Simulation summary

r²SCAN run on UMn4Al8 in I4/mmm finished: uranium 6d density of states at the Fermi energy per eV per uranium atom = 0.43, uranium 5f density of states at the Fermi energy per eV per uranium atom = 0.95, manganese 3d density of states at the Fermi energy per eV per manganese atom = 0.61, aluminum 3p density of states at the Fermi energy per eV per aluminum atom = 0.16
r²SCAN+rVV10 run on ZrTe3 in P21/m finished: zirconium 4d density of states at the Fermi energy per eV per zirconium atom = 0.17, tellurium 5s density of states at the Fermi energy per eV per tellurium atom = 0.016, tellurium 5p density of states at the Fermi energy per eV per tellurium atom = 0.31
r²SCAN run on CuNi2Te4 in Fd-3m finished: copper 3d density of states at the Fermi energy per eV per copper atom = 0.15, nickel 3d density of states at the Fermi energy per eV per nickel atom = 0.57, tellurium 5s density of states at the Fermi energy per eV per tellurium atom = 0.030, tellurium 5p density of states at the Fermi energy per eV per tellurium atom = 0.49
r²SCAN run on YMg3Pt12 in P4/mmm finished: yttrium 4d density of states at the Fermi energy per eV per yttrium atom = 0.42, platinum 5d density of states at the Fermi energy per eV per platinum atom = 0.90
r²SCAN+U run on Sr6FeIr2O12 in C2/m finished: strontium 4d density of states at the Fermi energy per eV per strontium atom = 0.010, iron 3d density of states at the Fermi energy per eV per iron atom = 0.090, iridium 5d density of states at the Fermi energy per eV per iridium atom = 0.40, oxygen 2p density of states at the Fermi energy per eV per oxygen atom = 0.043
r²SCAN run on YSc2Ru in Immm finished: yttrium 4d density of states at the Fermi energy per eV per yttrium atom = 0.67, scandium 3d density of states at the Fermi energy per eV per scandium atom = 1.08, ruthenium 4d density of states at the Fermi energy per eV per ruthenium atom = 0.22
r²SCAN run on HfTaRu2 in Fm-3m finished: hafnium 5d density of states at the Fermi energy per eV per hafnium atom = 0.40, tantalum 5d density of states at the Fermi energy per eV per tantalum atom = 0.78, ruthenium 4d density of states at the Fermi energy per eV per ruthenium atom = 0.84
r²SCAN run on Mg3Pd in P63cm finished: palladium 4d density of states at the Fermi energy per eV per palladium atom = 0.12
r²SCAN run on Fe4NiIr in P21/m finished: iron 3d density of states at the Fermi energy per eV per iron atom = 0.52, nickel 3d density of states at the Fermi energy per eV per nickel atom = 0.92, iridium 5d density of states at the Fermi energy per eV per iridium atom = 0.57
r²SCAN run on Cu2AsSe3 in Fdd2 finished: copper 3d density of states at the Fermi energy per eV per copper atom = 0.51, arsenic 4s density of states at the Fermi energy per eV per arsenic atom = 0.15, arsenic 4p density of states at the Fermi energy per eV per arsenic atom = 0.18, selenium 4p density of states at the Fermi energy per eV per selenium atom = 0.73
r²SCAN run on CuZn15 in P-6m2 finished: copper 3d density of states at the Fermi energy per eV per copper atom = 0.047, zinc 3d density of states at the Fermi energy per eV per zinc atom = 0.005
r²SCAN+rVV10 run on LaSn2Bi2 in Cmcm finished: lanthanum 5d density of states at the Fermi energy per eV per lanthanum atom = 0.46, lanthanum 4f density of states at the Fermi energy per eV per lanthanum atom = 0.16, tin 5s density of states at the Fermi energy per eV per tin atom = 0.088, tin 5p density of states at the Fermi energy per eV per tin atom = 0.48, bismuth 6s density of states at the Fermi energy per eV per bismuth atom = 0.030, bismuth 6p density of states at the Fermi energy per eV per bismuth atom = 0.45
r²SCAN run on Sc6As2P3S in C2/m finished: scandium 3d density of states at the Fermi energy per eV per scandium atom = 0.27, arsenic 4s density of states at the Fermi energy per eV per arsenic atom = 0.001, arsenic 4p density of states at the Fermi energy per eV per arsenic atom = 0.059, phosphorus 3p density of states at the Fermi energy per eV per phosphorus atom = 0.046, sulfur 3p density of states at the Fermi energy per eV per sulfur atom = 0.035
r²SCAN run on Y2Pd in Pnma finished: yttrium 4d density of states at the Fermi energy per eV per yttrium atom = 1.19, palladium 4d density of states at the Fermi energy per eV per palladium atom = 0.16
r²SCAN run on Pd2TiSi in Cmcm finished: palladium 4d density of states at the Fermi energy per eV per palladium atom = 0.36, titanium 3d density of states at the Fermi energy per eV per titanium atom = 1.65, silicon 3p density of states at the Fermi energy per eV per silicon atom = 0.46
r²SCAN run on MgInSn6 in P4/mmm finished: indium 5s density of states at the Fermi energy per eV per indium atom = 0.17, indium 5p density of states at the Fermi energy per eV per indium atom = 0.31, tin 5s density of states at the Fermi energy per eV per tin atom = 0.083, tin 5p density of states at the Fermi energy per eV per tin atom = 0.45
r²SCAN run on La2Rh3Ir2B4 in Fmmm finished: lanthanum 5d density of states at the Fermi energy per eV per lanthanum atom = 0.49, lanthanum 4f density of states at the Fermi energy per eV per lanthanum atom = 0.079, rhodium 4d density of states at the Fermi energy per eV per rhodium atom = 0.28, iridium 5d density of states at the Fermi energy per eV per iridium atom = 0.20, boron 2p density of states at the Fermi energy per eV per boron atom = 0.13
r²SCAN run on Ti4C3P in R-3m finished: titanium 3d density of states at the Fermi energy per eV per titanium atom = 0.34, carbon 2p density of states at the Fermi energy per eV per carbon atom = 0.060, phosphorus 3p density of states at the Fermi energy per eV per phosphorus atom = 0.16
r²SCAN run on Ba2CuGa3 in Pmm2 finished: barium 5d density of states at the Fermi energy per eV per barium atom = 0.45, copper 3d density of states at the Fermi energy per eV per copper atom = 0.090, gallium 4s density of states at the Fermi energy per eV per gallium atom = 0.032, gallium 4p density of states at the Fermi energy per eV per gallium atom = 0.56
r²SCAN run on BaPtIn4 in Cmcm finished: barium 5d density of states at the Fermi energy per eV per barium atom = 0.37, platinum 5d density of states at the Fermi energy per eV per platinum atom = 0.18, indium 5s density of states at the Fermi energy per eV per indium atom = 0.063, indium 5p density of states at the Fermi energy per eV per indium atom = 0.29
r²SCAN run on Fe3Ir in P2/m finished: iron 3d density of states at the Fermi energy per eV per iron atom = 0.27, iridium 5d density of states at the Fermi energy per eV per iridium atom = 0.35
r²SCAN run on Ni5AuZn6 in Cmmm finished: nickel 3d density of states at the Fermi energy per eV per nickel atom = 0.31, gold 5d density of states at the Fermi energy per eV per gold atom = 0.041, zinc 3d density of states at the Fermi energy per eV per zinc atom = 0.008
r²SCAN run on Ba3RuN3 in P63/m finished: barium 5d density of states at the Fermi energy per eV per barium atom = 0.22, ruthenium 4d density of states at the Fermi energy per eV per ruthenium atom = 0.091, nitrogen 2p density of states at the Fermi energy per eV per nitrogen atom = 0.031
r²SCAN run on TiNb4Sn in Cmmm finished: titanium 3d density of states at the Fermi energy per eV per titanium atom = 0.92, niobium 4d density of states at the Fermi energy per eV per niobium atom = 0.61, tin 5s density of states at the Fermi energy per eV per tin atom = 0.016, tin 5p density of states at the Fermi energy per eV per tin atom = 0.19
r²SCAN+rVV10 run on Ca8As5S in I-4 finished: calcium 3d density of states at the Fermi energy per eV per calcium atom = 0.18, arsenic 4s density of states at the Fermi energy per eV per arsenic atom = 0.003, arsenic 4p density of states at the Fermi energy per eV per arsenic atom = 0.96, sulfur 3p density of states at the Fermi energy per eV per sulfur atom = 0.074
r²SCAN run on Y2MgPd3Ge4 in P-4m2 finished: yttrium 4d density of states at the Fermi energy per eV per yttrium atom = 0.40, palladium 4d density of states at the Fermi energy per eV per palladium atom = 0.20, germanium 4s density of states at the Fermi energy per eV per germanium atom = 0.032, germanium 4p density of states at the Fermi energy per eV per germanium atom = 0.36
r²SCAN run on Sc12Co6Te in Im-3 finished: scandium 3d density of states at the Fermi energy per eV per scandium atom = 0.49, cobalt 3d density of states at the Fermi energy per eV per cobalt atom = 0.51, tellurium 5s density of states at the Fermi energy per eV per tellurium atom = 0.012, tellurium 5p density of states at the Fermi energy per eV per tellurium atom = 0.070
r²SCAN run on Y3Pt in Cmcm finished: yttrium 4d density of states at the Fermi energy per eV per yttrium atom = 1.05, platinum 5d density of states at the Fermi energy per eV per platinum atom = 0.14
r²SCAN+rVV10 run on Cs2CrPu2Se6 in C2/m finished: chromium 3d density of states at the Fermi energy per eV per chromium atom = 0.088, plutonium 6d density of states at the Fermi energy per eV per plutonium atom = 0.071, plutonium 5f density of states at the Fermi energy per eV per plutonium atom = 3.03, selenium 4p density of states at the Fermi energy per eV per selenium atom = 0.074
r²SCAN run on Ni2HfSn in P63/mmc finished: nickel 3d density of states at the Fermi energy per eV per nickel atom = 0.71, hafnium 5d density of states at the Fermi energy per eV per hafnium atom = 0.86, tin 5s density of states at the Fermi energy per eV per tin atom = 0.013, tin 5p density of states at the Fermi energy per eV per tin atom = 0.40
r²SCAN run on GdNi2SiH in Cmcm finished: gadolinium 5d density of states at the Fermi energy per eV per gadolinium atom = 0.40, gadolinium 4f density of states at the Fermi energy per eV per gadolinium atom = 0.025, nickel 3d density of states at the Fermi energy per eV per nickel atom = 0.33, silicon 3p density of states at the Fermi energy per eV per silicon atom = 0.32, hydrogen 1s density of states at the Fermi energy per eV per hydrogen atom = 0.021
r²SCAN run on Fe2Co3Pt2 in C2/m finished: iron 3d density of states at the Fermi energy per eV per iron atom = 0.47, cobalt 3d density of states at the Fermi energy per eV per cobalt atom = 0.50, platinum 5d density of states at the Fermi energy per eV per platinum atom = 0.28